Calculated properties

According to PBEsol, Ca₂CdSe₃ in Immm, orthorhombic has an elastic Debye temperature θ_D of 184.2 K. According to PBEsol, Sr₂CaSbBrCl₂ in P4/mmm, tetragonal has an elastic Debye temperature θ_D of 241.4 K. According to PBEsol, NaLiAl₂Se₄ in I4̄, tetragonal has an elastic Debye temperature θ_D of 214.3 K. At the PBEsol level, BaIn₂ in P6/mmm, hexagonal shows an elastic Debye temperature θ_D of 179.0 K. According to GAM, LuCoH₆ in R3̄m, rhombohedral has an elastic Debye temperature θ_D of 423.9 K. At the PBEsol level, TlNbO₄ in P2/c, monoclinic shows an elastic Debye temperature θ_D of 349.6 K. According to PBEsol, TiNbRu₃Al in Amm2, orthorhombic has an elastic Debye temperature θ_D of 496.7 K. According to PBEsol, ordered Ge₀.₇₅Si₀.₂₅ in R3m, rhombohedral has an elastic Debye temperature θ_D of 397.2 K. According to r2SCAN, ordered Hf₀.₇₅Zr₀.₂₅C in Pmmm, orthorhombic has an elastic Debye temperature θ_D of 584.7 K. According to GFN1-xTB (tight binding), Ge₅C₃ in Cm, monoclinic has an elastic Debye temperature θ_D of 353.3 K. At the PBEsol level, TiIn in P4/mmm, tetragonal shows an elastic Debye temperature θ_D of 367.6 K. According to MACE-MPA-0 (machine-learned potential), LaLuNi6Cu4 in P6/mmm has an elastic Debye temperature θ_D of 347.7 K. According to PBEsol, ZnTiN₂ (zinc titanium nitride) in I4̄2d, tetragonal has an elastic Debye temperature θ_D of 502.6 K. At the PBEsol level, TiNbVW in F4̄3m, cubic shows an elastic Debye temperature θ_D of 302.8 K. At the PBEsol level, CdI2Cl in C2 shows an elastic Debye temperature θ_D of 72.53 K. At the PBEsol level, Fr₂Ga₂Sb₂O in C2/m, monoclinic shows an elastic Debye temperature θ_D of 163.5 K. At the PBEsol level, Sc₂PbTiO₆ in R3, rhombohedral shows an elastic Debye temperature θ_D of 463.0 K. According to rigid-ion Morse (force field), Zn₈SnGe₃O₁₆ in Cm, monoclinic (remark: doubtful: the cell isn't fully relaxed) has an elastic Debye temperature θ_D of 510.7 K. At the PBEsol level, Ba3Cd3SbAs2H3 in R3 shows an elastic Debye temperature θ_D of 249.2 K. At the N12 level, CsRb₂Br₃ in P3̄m1, trigonal shows an elastic Debye temperature θ_D of 125.0 K. According to r2SCAN, PtP₂ (platinum diphosphide) in C2/c, monoclinic has an elastic Debye temperature θ_D of 405.3 K. At the PET-MAD-S 1.6 (machine-learned potential) level, La2TaNbS8 in C2 shows an elastic Debye temperature θ_D of 279.9 K. According to PBEsol, MgCdZn₃O₅ in R3m, rhombohedral has an elastic Debye temperature θ_D of 352.0 K. According to HSEsol, Ti2ZnSn in P4/mmm has an elastic Debye temperature θ_D of 437.3 K.